Calculated properties

TaN (P-62m), gallium impurity atoms dissolved, chemical potentials bounded by the elemental phases or spontaneous vacancy formation, competing compounds not considered by r²SCAN (remark: not checked against measurements; may not be converged with the cell's size; this route is in doubt) → activation energy for interstitial diffusion at equilibrium under Ta-rich conditions, referenced to the most stable site 7.81 eV, activation energy for interstitial diffusion at equilibrium under N-rich conditions, referenced to the most stable site 10.51 eV
RuSi (Pm-3m), dissolved Al, rich limits set by the pure elements or spontaneous vacancies, ignoring other compounds by RPBE on r2SCAN geometries (remark: not checked against measurements) → activation energy for interstitial diffusion at equilibrium under Ru-rich conditions, referenced to the most stable site 8.22 eV, activation energy for interstitial diffusion at equilibrium under Si-rich conditions, referenced to the most stable site 7.75 eV